Calculated properties

Within BLYP, CrMo₂Pt₈W (space group I4/mmm) (remark: doubtful: it includes the strain energy of another functional's geometry) is found to have an E_mix (ref. WMoPt₄ and CrMoPt₄, both P4/mmm) of -25.87 meV/atom.

Sr2Au (space group Pnnm) (+1.2% biaxial strain in the (010) plane) was studied in r2SCAN, where its V/N equals 42 Å3/atom.

Br₂O₂Sr₂Zn (space group C2/m) (+0.5% biaxial strain in the (100) plane) was studied in r2SCAN, where its longest O bond length in the first coordination shell equals 1.790 Å and its lattice strain perpendicular to the (100) planes equals -0.349 %.

Bi₂O₆PdSr (space group R3) was studied in PBEsol, where its V/N equals 15 Å3/atom.